formula  case  method  remark  ΔΔE_ads vs. clean surface (positive = weaker binding) [eV]
H2O adsorbed on Mo(110) precovered with 2.9 (CH3)3CN per nm²  1.75 nm² cell  rev-vdW-DF2  this method missed its lab check on clean surfaces; the clean surface's cell may differ in width  0.19
SiH(CH$_{3}$)$_{3}$ adsorbate on Ru(0001) with a preadsorbed Me-amd density of 3.1 nm⁻²  1.59 nm² cell, Me-amd: N,N'-dimethylacetamidinate  RPBE//rev-vdW-DF2  the same calculation in rev-vdW-DF2 missed its lab check on clean surfaces; it may split as it lands; the clean surface's cell may differ in width  -0.11
SiHCl3 adsorbed on Ni-terminated δ-Ni2Si(100) (axes b < a < c) precovered with 5.7 CO per nm²  1.05 nm² cell  r2SCAN+rVV10//rev-vdW-DF2  the same calculation in rev-vdW-DF2 missed its lab check on clean surfaces; the layer rearranges into a higher form than its reference, and a lower one may exist; it may split as it lands; an adsorbed state may be short-lived  1.02
HI adsorbed on Si-terminated tetragonal WSi2(112) precovered with 6.4 I per nm²  1.24 nm² cell  RPBE//rev-vdW-DF2  the same calculation in rev-vdW-DF2 missed its lab check on clean surfaces; the surface itself rearranges; an adsorbed state may be short-lived  0.04
CH$_{2}$OH/Rh(211) precovered with hfac at a density of 1.7 nm⁻²  1.78 nm² cell, hfac: hexafluoroacetylacetonate  rev-vdW-DF2  this method missed its lab check on clean surfaces; the layer has a lower arrangement that the search missed; the search may have missed a lower arrangement of the layer; the clean surface's cell may differ in width  -0.14
TaF$_{5}$(ads) on TaSi$_{2}$(10$\bar{1}$2) (Si-term., 3.9 N(CH$_{3}$)$_{2}$/nm² preadsorbed)  1.53 nm² cell  RPBE//rev-vdW-DF2  the same calculation in rev-vdW-DF2 missed its lab check on clean surfaces; it binds differently on the clean surface  0.11
Ni(CO)$_{4}$ adsorbed on (111)-oriented, Ni/Si-terminated NiSi after prior adsorption of 2.6 N(CH$_{3}$)$_{2}$ per nm²  1.16 nm² cell  optB88-vdW//rev-vdW-DF2  the same calculation in rev-vdW-DF2 missed its lab check on clean surfaces; an adsorbed state may be short-lived; it binds differently on the clean surface  0.61
H$_{2}$O(ads) on Ir(211) precovered with cyclopentadienyl (Cp) groups at 1.6 per nm²  1.82 nm² cell  optB88-vdW//rev-vdW-DF2  the same calculation in rev-vdW-DF2 missed its lab check on clean surfaces; the clean surface's cell may differ in width  0.08
Al(CH3CH(CH2)CH3)3 adsorbed on Al-terminated θ-CuAl2(001) precovered with 2.7 (Cp) per nm²  1.83 nm² cell  r2SCAN+rVV10//rev-vdW-DF2  the same calculation in rev-vdW-DF2 missed its lab check on clean surfaces; an adsorbed state may be short-lived; it binds differently on the clean surface  0.05
Si3H8 adsorbed on Si-terminated C54-TiSi2(111) precovered with 4.4 CH3CH(CH3)O per nm²  1.36 nm² cell  RPBE//rev-vdW-DF2  the same calculation in rev-vdW-DF2 missed its lab check on clean surfaces; the surface itself rearranges; the layer rearranges into a lower form than its reference; an adsorbed state may be short-lived; it may split as it lands; the search may have missed a lower arrangement of the layer; it binds differently on the clean surface  -0.24
AlCl3 adsorbed on the Al/Sc-terminated (111) surface of Al3Sc precovered with 2.5 Me-amd per nm²  2.03 nm² cell, Me-amd: N,N'-dimethylacetamidinate  optB88-vdW//rev-vdW-DF2  the same calculation in rev-vdW-DF2 missed its lab check on clean surfaces; the layer rearranges into a higher form than its reference, and a lower one may exist; the clean surface's cell may differ in width  -0.12
Ni(iPr-amd)2 adsorbed on Al/Ni-terminated NiAl(110) precovered with 21.9 Ni per nm²  1.64 nm² cell, iPr-amd: N,N'-diisopropylacetamidinate  r2SCAN+rVV10//rev-vdW-DF2  the same calculation in rev-vdW-DF2 missed its lab check on clean surfaces; may include the slab's own magnetism; it binds differently on the clean surface  -2.83
SiH$_{3}$CH$_{3}$ on Co/Si-terminated CoSi(100) with preadsorbed Cp (1.9 nm⁻²)  1.56 nm² cell  RPBE//rev-vdW-DF2  the same calculation in rev-vdW-DF2 missed its lab check on clean surfaces; it may split as it lands; the clean surface's cell may differ in width  0.06
SiH$_{3}$Cl adsorbed on CsCl-type RuSi(110), Ru/Si termination, O precoverage 13.4 nm⁻²  0.97 nm² cell  RPBE//rev-vdW-DF2  the same calculation in rev-vdW-DF2 missed its lab check on clean surfaces; the surface itself rearranges; the layer rearranges into a lower form than its reference; it may split as it lands; an adsorbed state may be short-lived; the layer has a lower arrangement that the search missed; may include a further rebuilding of the surface; it binds differently on the clean surface  1.09
H$_{2}$ on the Si-terminated IrSi(011) surface (axes b < a < c) with a precoverage of 8.9 Cl per nm²  1.57 nm² cell  rev-vdW-DF2  this method missed its lab check on clean surfaces; it binds differently on the clean surface  -0.06
Co(acac)3 adsorbed on Si-terminated CoSi2(111) precovered with 4.0 I per nm²  1.49 nm² cell, acac: acetylacetonate  optB88-vdW//rev-vdW-DF2  the same calculation in rev-vdW-DF2 missed its lab check on clean surfaces; it binds differently on the clean surface  -0.25
Al(CH3)3 adsorbed on Al-terminated RuAl(100) precovered with 1.9 chd per nm²  1.61 nm² cell, chd: 1,3-cyclohexadiene  RPBE//rev-vdW-DF2  the same calculation in rev-vdW-DF2 missed its lab check on clean surfaces; the clean surface's cell may differ in width  0.33
Mo(PF$_{3}$)$_{6}$* on Si-terminated tetragonal MoSi$_{2}$(112) with Mo* preadsorbed at 19.4 nm⁻²  1.65 nm² cell  r2SCAN+rVV10//rev-vdW-DF2  the same calculation in rev-vdW-DF2 missed its lab check on clean surfaces; it binds differently on the clean surface  -0.56